Task: estimate the BLYP result for tetragonal Ti2VN3 [I4/mmm, #139].
Answer: electronic DOS in a window of about ±0.4 eV centered on the Fermi energy 0.579 states/eV per atom

Task: estimate the LDA result for a Ga dopant on an Al site in tetragonal ruthenium aluminide [P4/mmm, #123] (doped with 6.25% gallium and biaxially strained by +3% in the (001) plane).
Answer: electronic DOS in a window of about ±0.4 eV centered on the Fermi energy 0.755 states/eV per atom

Task: estimate the MS2 result for the neutral Ge vacancy (next to 1 Ge and 3 Sn) in trigonal SnGeSi [P3m1, #156] (24-atom simulation cell).
Answer: electronic DOS in a window of about ±0.4 eV centered on the Fermi energy 0.211 states/eV per atom

Q: What does AM05 give for a Ge dopant on a Si site (6-fold site) in trigonal NbReSi [P31m, #157] (1 out of 9)?
A: The electronic DOS in a window of about ±0.4 eV centered on the Fermi energy is 0.515 states/eV per atom.